Simulation summary

crystal  case  functional  remark  result
Zr replacing Al at the (112)[1-10] STGB in θ-CuAl2  one impurity atom per 0.83 nm²  r2SCAN  not checked against measurements; the fracture surfaces are metastable  Rice-Wang change in the work of separation per solute atom (negative if embrittling) (solute at its most stable site on either fracture surface) 0.15 eV; change in the work of separation per area (solute at its most stable site on either fracture surface) 0.03 J/m²; free-surface segregation energy from a substitutional site in bulk CuAl2 (negative if bound) (solute at its most stable site on either fracture surface) -0.15 eV
Ga2O3 in the amorphous state  O atom (of a hydroxyl; neighbours Ga at 1.92 Å (which has 3 O), Ga at 1.96 Å (5 O); H at 0.978 Å; 0.98 Å from the defect) at interstitial H (charge -1; as a hydroxyl; nearest metals Ga at 2.5 Å, Ga at 2.5 Å, Ga at 2.8 Å, Ga at 2.9 Å and Ga at 3.1 Å)  r2SCAN  such values missed their lab check; a learned potential made the glass; metals trap two of the electrons  quadrupole coupling C_Q of ¹⁷O 6.87 MHz; field-gradient asymmetry η 0.32